Simulation summary

tetragonal AlReSi (No. 107) / r2SCAN meta-GGA / mass density 9.92 g cm⁻³ / energy above the convex hull of competing phases 14 meV/atom / E_coh 5.78 eV/atom
tetragonal BNi₂ (No. 140) / r2SCAN meta-GGA / total solar absorptance of a smooth, flat surface 41 % / plasmonic figure of merit −ε′/ε″ at 633 nm 0.00 / reflectance at 633 nm 54 % / polarization-dependent reflectance difference (633 nm) 6 points / ratio of the second-largest to the largest principal plasma energy 0.82
monoclinic Cl₂In₄Te₇ (No. 10) / r²SCAN+rVV10 / calculated Eg 1.23 eV
tetragonal SSc₄Se₄ (No. 87) / r2SCAN meta-GGA / mass density 4.52 g cm⁻³ / energy above the convex hull of competing phases 25 meV/atom / E_coh 5.22 eV/atom / N(EF) 0.46 per eV per atom
CaSnSb2 (P4/mmm), wavelength: 633, thickness: 10 / GGA-PBEsol / lowest principal plasma energy 5.03 eV / reflectance at 633 nm 71 % / plasmonic figure of merit −ε′/ε″ at 633 nm 1.13 / lightness index L* 85 / CIE a* 2 / yellowness (b*) 6
tetragonal Cl₄CuGa (No. 112) / r²SCAN+rVV10 / magnetic moment per atom 0.00 Bohr magnetons per atom
orthorhombic CuSe₅Ta₂ (No. 63) / r²SCAN+rVV10 / mass density 7.55 g cm⁻³ / energy above the convex hull of competing phases 55 meV/atom / E_coh 5.03 eV/atom / N(EF) 0.47 per eV per atom
monoclinic Br₄KOTa (No. 5) / HSE06+D3 / magnetic moment per atom 0.00 Bohr magnetons per atom
monoclinic BiInNa₂S₄ (No. 13) / r2SCAN meta-GGA (remark: without LO-TO splitting) / highest-frequency Γ mode without LO–TO splitting 290 cm^-1
hexagonal Cu₃NiSi₄Y₄ (No. 187) / r2SCAN meta-GGA / hyperbolic window width ΔE 0.00 eV / chroma in the L*a*b* color space 27 / lightness index L* 76 / CIE a* -1 / yellowness (b*) 27 / lowest principal plasma energy 1.05 eV
hexagonal B₆C₃ScTh₂ (No. 191) / r2SCAN meta-GGA / mass density 7.43 g cm⁻³ / energy above the convex hull of competing phases -53 meV/atom / E_coh 7.00 eV/atom / N(EF) 0.23 per eV per atom
monoclinic MoN₄Sr₂Zn (No. 11) / BEEF-vdW / calculated Eg 1.51 eV
tetragonal AlNaS₄Sn (No. 82) / DFT-LDA / mass density 2.97 g cm⁻³
tetragonal As₂MgO₄ (No. 135) / HSE06 hybrid DFT / calculated minimum direct band gap 4.17 eV / mass density 4.00 g cm⁻³
half-Heusler ZrIrAs (F-43m), start: r²SCAN / GW (G0W0 from r²SCAN) / calculated Eg 0.91 eV
Na5Li4NS3 (P-43m), gap: G0W0 / the Bethe-Salpeter equation (on r²SCAN's bands, from G0W0's gap) / calculated optical gap (first bright exciton, based on the G₀W₀ band gap) 3.15 eV